Simulation summary

hydroxylated monoclinic HfO$_2$(-111) surface (2.3 terminal OH/nm², 2.3 bridging OH/nm²), surface O atom (bonded to 3 Hf, and to Sn of the adsorbate; 1.3 Å below the adsorbate-free surface's top heavy atom) beside the adsorbed product of the step O-Sn(NMe2)3* + H2O → O-Sn(NMe2)2(OH)* + HNMe2 (earlier: Sn(NMe2)4 binds at O-H and loses NMe2 as HNMe2), at a coverage of 0.76/nm² by r2SCAN ΔSCF on r2SCAN+rVV10 geometries (remark: its lab check passed, but had no case like this; the product may have lower forms) => binding energy E$_b$ of the oxygen 1s level with respect to the vacuum level of the surface without adsorbates (calibrated to one measured line) 535.13 eV, E$_B$(O 1s) − E$_B$(substrate O 1s) -0.07 eV, initial-state term of ΔE$_B$(O 1s) relative to the substrate line -0.11 eV, final-state relaxation term in BE(O 1s) − BE(substrate O 1s) 0.04 eV
Si(100)(2×1) with 0.5 ML NH$_2$ and 0.5 ML H paired on each dimer, with NH$_2$ confined to one side of the row, O atom (bonded to 2 Si of the surface; O-surface Si 1.65 to 1.67 Å) of reacted RuO4 (split into ORu (on Si) and 3 × O (on Si)), at a coverage of 0.85/nm² by HSE06 ΔSCF on r2SCAN+rVV10 geometries (remark: its lab check passed, but had no case like this; other products may be lower) => binding energy E$_b$ of the oxygen 1s level with respect to the vacuum level of the surface without adsorbates (calibrated to one measured line) 535.35 eV
a-SiO$_2$ terminated by OSi(CH3)3 (2.1 nm⁻²) and OH (2.1 nm⁻²), surface O atom (bonded to H and Si, and to Mo of the adsorbate; donating an H bond to O; 3.0 Å below the adsorbate-free surface's top heavy atom) beside intact adsorbed MoF6, at a coverage of 0.69/nm² by PBEsol ΔSCF on r2SCAN+rVV10 geometries (remark: its lab check passed, but had no case like this; one small patch, and a learned potential made the glass; the surface is metastable, as it has a lower form; at best metastable, as a reacted form is lower) => binding energy E$_b$ of the oxygen 1s level with respect to the vacuum level of the surface without adsorbates (calibrated to one measured line) 538.37 eV, E$_B$(O 1s) − E$_B$(substrate O 1s) 0.82 eV
hydroxyl-terminated α-Al$_2$O$_3$(0001) at a bridging OH coverage of 15.3 nm⁻², O atom (in C4H10AlO4; bonded to C and O; accepting an H bond from O) of the adsorbed product of the step O-AlMe(OiPr)* + O3 → O-Al(OiPr)(OOOMe)* (earlier: AlMe2(OiPr) monomer binds at O-H and loses Me as CH4), at a coverage of 0.73/nm² by PBEsol ΔSCF on r2SCAN+rVV10 geometries (remark: its lab check passed, but had no case like this; the product may have lower forms; less sure, as electrons probably drifted into a level that the hole pulls down) => binding energy E$_b$ of the oxygen 1s level with respect to the vacuum level of the surface without adsorbates (calibrated to one measured line) 537.68 eV, E$_B$(O 1s) − E$_B$(substrate O 1s) 3.34 eV
OH-terminated amorphous InGaZnO$_4$ (6.9 OH nm⁻²), surface O atom (bonded to Zn and Ga, and to Ta of the adsorbate; 0.5 Å below the adsorbate-free surface's top heavy atom) beside the adsorbed product of the step O-H* + O-Ta(NMe2)4* → (O)2Ta(NMe2)3* + HNMe2 (earlier: Ta(NMe2)5 binds at O-H and loses NMe2 as HNMe2), at a coverage of 0.86/nm² by HSE06 ΔSCF on r2SCAN+rVV10 geometries (remark: its lab check passed, but had no case like this; one small patch, and a learned potential made the glass; the surface is metastable, as it has a lower form; the product may have lower forms) => binding energy E$_b$ of the oxygen 1s level with respect to the vacuum level of the surface without adsorbates (calibrated to one measured line) 535.70 eV, E$_B$(O 1s) − E$_B$(substrate O 1s) 1.17 eV
hydroxylated hexagonal La2O3(0001), with 10.0 OH per nm², surface O atom (bonded to 2 La, and to W of the adsorbate; 0.2 Å above the adsorbate-free surface's top heavy atom) beside the adsorbed product of the step O-H* + WF6 → O-WF5* + HF, coverage 0.83 per nm² by HSE06 ΔSCF on r2SCAN+rVV10 geometries (remark: its lab check passed, but had no case like this; one of several forms of this termination; the surface is metastable, as it has a lower form; the product may have lower forms; a little less sure, as it converged slowly) => binding energy E$_b$ of the oxygen 1s level with respect to the vacuum level of the surface without adsorbates (calibrated to one measured line) 533.95 eV
TiO$_2$(001) (anatase, hydroxylated, terminal OH at 4.7 nm⁻²), surface O atom (bonded to Ti, and to Ti of the adsorbate; 0.3 Å above the adsorbate-free surface's top heavy atom) beside the adsorbed product of the step O-Ti(OEt)3* + H2O → O-Ti(OH)(OEt)2* + EtOH (earlier: Ti(OEt)4 monomer binds at O-H and loses OEt as EtOH), at a coverage of 0.78/nm² by r2SCAN ΔSCF on r2SCAN+rVV10 geometries (remark: its lab check passed, but had no case like this; the real surface's full reconstruction is left out; the product may have lower forms) => binding energy E$_b$ of the oxygen 1s level with respect to the vacuum level of the surface without adsorbates (calibrated to one measured line) 535.34 eV, E$_B$(O 1s) − E$_B$(substrate O 1s) -0.31 eV, initial-state term of ΔE$_B$(O 1s) relative to the substrate line -0.56 eV, final-state relaxation term in BE(O 1s) − BE(substrate O 1s) 0.25 eV
clean (10-10) surface of wurtzite ZnO, surface O atom (bonded to H and 3 Zn; level with the adsorbate-free surface's top heavy atom) beside reacted HCOOH (split into CHO2 (on Zn) and H (on O)), at a coverage of 0.75/nm² by PBEsol ΔSCF on r2SCAN+rVV10 geometries (remark: other products may be lower) => binding energy E$_b$ of the oxygen 1s level with respect to the vacuum level of the surface without adsorbates (calibrated to one measured line) 537.62 eV, E$_B$(O 1s) − E$_B$(substrate O 1s) 2.00 eV
monoclinic HfO2(010) between TiN(001) electrodes with 3.7 more O per nm², O atom (bonded to 1 Si at 1.69 Å and 3 Hf at 2.22 to 2.46 Å; bonded to the added Si; 4.3 Å into the monoclinic HfO2(010) from the electrode's outer plane) at Si on Hf's site (3.6 Å into the monoclinic HfO2(010) from the electrode's outer plane) in a stack by LAK ΔSCF on r2SCAN geometries (remark: atoms' shifts narrowly missed their lab check; one small model of the interface; includes a wider rearrangement of the stack; the oxide's binding energies are probably too high) => O 1s XPS peak position in binding energy (E$_F$ = 0, calibrated to one measured peak) 532.20 eV
Ru(0001), with a quarter layer of O in hcp hollows (2×2), O atom (bonded to S, and to Ru of the surface) of intact adsorbed SOCl2, coverage 0.99 per nm² by r2SCAN ΔSCF on r2SCAN+rVV10 geometries (remark: at best metastable, as a reacted form is lower) => O 1s core-level binding energy (CLBE, Fermi-level reference, aligned to one measured peak) 531.81 eV
hydroxylated bixbyite Y2O3(111), with 3.1 bridging OH per nm², surface O atom (bonded to 3 Y, and to Mo of the adsorbate; 0.5 Å below the adsorbate-free surface's top heavy atom) beside reacted MoO2Cl2 (split into ClMoO2 (on O and Y) and Cl (on Y)), coverage 0.52 per nm² by PBEsol ΔSCF on r2SCAN+rVV10 geometries (remark: its lab check passed, but had no case like this; other products may be lower) => binding energy E$_b$ of the oxygen 1s level with respect to the vacuum level of the surface without adsorbates (calibrated to one measured line) 533.83 eV, E$_B$(O 1s) − E$_B$(substrate O 1s) 0.68 eV
monoclinic HfO$_2$(010) sandwiched between Pt(111) electrodes, O atom (bonded to 4 Hf at 2.09 to 2.69 Å; 2.5 Å from the defect's centre; 4.3 Å into the monoclinic HfO2(010) from the electrode's outer plane) at interstitial F (1.9 Å into the monoclinic HfO2(010) from the electrode's outer plane) in a stack by LAK ΔSCF on r2SCAN geometries (remark: atoms' shifts narrowly missed their lab check; one small model of the interface; the oxide's binding energies are probably too high) => O 1s XPS peak position in binding energy (E$_F$ = 0, calibrated to one measured peak) 530.13 eV
OH-covered β-Ga$_2$O$_3$(010) (terminal hydroxyl density 5.8 nm⁻², bridging hydroxyl density 5.8 nm⁻²), surface O atom (bonded to 2 Ga; accepting an H bond from N; 1.8 Å below the adsorbate-free surface's top heavy atom; one of 2 alike) beside reacted Hf(NMe2)4 (turned into C8H26HfN4 (with H2 from the slab, on O)), at a coverage of 0.73/nm² by HSE06 ΔSCF on r2SCAN+rVV10 geometries (remark: its lab check passed, but had no case like this; other products may be lower) => binding energy E$_b$ of the oxygen 1s level with respect to the vacuum level of the surface without adsorbates (calibrated to one measured line) 534.63 eV, E$_B$(O 1s) − E$_B$(substrate O 1s) -1.13 eV
O(2×1)/W(110) with threefold-hollow adsorption at θ_O = 0.5, surface O atom (bonded to 3 W, and to Al of the adsorbate; 0.2 Å above the adsorbate-free surface's top heavy atom; one of 2 alike) beside the adsorbed product of the step AlMe3 → AlMe2* + Me*, at a coverage of 0.88/nm² by r2SCAN ΔSCF on r2SCAN+rVV10 geometries (remark: its lab check passed, but had no case like this; the product may have lower forms) => O 1s core-level binding energy (CLBE, Fermi-level reference, aligned to one measured peak) 531.07 eV
clean Co(0001) surface, O atom (in CO; bonded to C) of reacted COS (split into CO (on Co) and S (on Co)), at a coverage of 1.19/nm² by r2SCAN ΔSCF on r2SCAN+rVV10 geometries (remark: its lab check passed, but had no case like this; other products may be lower) => O 1s core-level binding energy (CLBE, Fermi-level reference, aligned to one measured peak) 530.76 eV
TiN(001)/a-SiO$_2$/TiN(001) MIM structure with 1.7 added oxygen atoms per nm², O atom (bonded to 2 Si at 1.64 to 1.76 Å and 1 Ti at 2.17 Å; 3.0 Å from the defect's centre; 2.1 Å into the amorphous SiO2 from the electrode's outer plane) at H on O's site (2.0 Å into the amorphous SiO2 from the electrode's outer plane) in a stack by PBEsol ΔSCF on r2SCAN geometries (remark: atoms' shifts narrowly missed their lab check; one small model of the interface; the oxide's binding energies are probably too high) => O 1s XPS peak position in binding energy (E$_F$ = 0, calibrated to one measured peak) 532.65 eV
Ge(100)-(2×1), with one OH and one H on each dimer, and every OH on the same side of the row, surface O atom (bonded to H, and to C of the adsorbate; donating an H bond to O; 0.7 Å above the adsorbate-free surface's top heavy atom) beside reacted hexafluoroacetylacetone (enol) (turned into C5H3F6O3 (with OH from the slab, on Ge)), coverage 0.78 per nm² by PBEsol ΔSCF on r2SCAN+rVV10 geometries (remark: its lab check passed, but had no case like this; other products may be lower) => binding energy E$_b$ of the oxygen 1s level with respect to the vacuum level of the surface without adsorbates (calibrated to one measured line) 537.24 eV
(0001)-oriented AlN with three-quarters of a monolayer of fluorine atoms, referenced to the topmost aluminum layer, O atom (bonded to Mo, and to Al of the surface; one of 2 alike) of intact adsorbed MoO2Cl2, at a coverage of 1.00/nm² by HSE06 ΔSCF on r2SCAN+rVV10 geometries (remark: its lab check passed, but had no case like this; the slab has an unscreened polarization field; the slab's own field lowers the top's lines by roughly 0.55 eV against the substrate's; a bond of the surface opens) => binding energy E$_b$ of the oxygen 1s level with respect to the vacuum level of the surface without adsorbates (calibrated to one measured line) 538.73 eV
hydroxylated m-ZrO$_2$(-111) slab with 4.5 bridge-bonded OH per nm² of surface, surface O atom (bonded to 2 Zr, and to Hf of the adsorbate; 0.4 Å below the adsorbate-free surface's top heavy atom) beside the adsorbed product of the step O-H* + O-Hf(NEtMe)3* → (O)2Hf(NEtMe)2* + HNEtMe (earlier: Hf(NEtMe)4 binds at O-H and loses NEtMe as HNEtMe), at a coverage of 0.75/nm² by PBEsol ΔSCF on r2SCAN+rVV10 geometries (remark: its lab check passed, but had no case like this; the product may have lower forms) => binding energy E$_b$ of the oxygen 1s level with respect to the vacuum level of the surface without adsorbates (calibrated to one measured line) 534.41 eV, E$_B$(O 1s) − E$_B$(substrate O 1s) -0.42 eV